Computed values

compound, case, functional, remark, bond length Ti-H [Å], shortest bond length Ti-Si [Å], longest bond length Ti-Si [Å], bond length Ti-As (to the adsorbate) [Å]
bare TiSi2 (001) substrate (C54 phase), "surface Ti atom (bonded to H and 8 Si, and to As of the adsorbate; level with the adsorbate-free surface's top heavy atom) beside reacted AsH3 (split into AsH2 (on Si and Ti) and H (on Si and Ti)), coverage 0.64 per nm²", r²SCAN+rVV10, "the thin slab distorts; the surface is metastable, as it has a lower form; other products may be lower", 1.96, 2.59, 3.01, 2.66